At the SevenNet-0 (machine-learned potential) level, TiGe2 [I4/mmm] (lattice parameters set to WGe2 values) (remark: without LO-TO splitting) shows a highest phonon wavenumber at q = 0 (without LO–TO splitting) of 186 1/cm.